transition-state theory on RPBE with r2SCAN+rVV10's prefactor gives an isolated Cu adatom at an Sn-alloyed A-type step edge on Cu(111) (Sn in alternate edge sites) (remark: the same calculation in r2SCAN+rVV10 missed its lab check on barriers; the adatom is metastable, as it's lower once it enters or rearranges the surface; the added element's arrangement is assumed) a rate per path of descending the step by a hop (25 °C) of 49000 s⁻¹, a rate per path of descending the step by a hop (100 °C) of 1.8e+06 s⁻¹, a rate per path of descending the step by a hop (250 °C) of 1.1e+08 s⁻¹ and a rate per path of descending the step by a hop (400 °C) of 1e+09 s⁻¹.
transition-state theory on PBEsol with r2SCAN+rVV10's prefactor predicts that a single Ir adatom at an A step (with a square microfacet), with In in every second site of its edge, of Ir(111) (remark: the same calculation in r2SCAN+rVV10 missed its lab check on barriers; the adatom is metastable, as it's lower once it enters or rearranges the surface; the added element's arrangement is assumed) has a rate per path of descending the step by a hop (25 °C) of 4.8e-08 s⁻¹, a rate per path of descending the step by a hop (100 °C) of 0.00041 s⁻¹, a rate per path of descending the step by a hop (250 °C) of 13 s⁻¹ and a rate per path of descending the step by a hop (400 °C) of 3900 s⁻¹.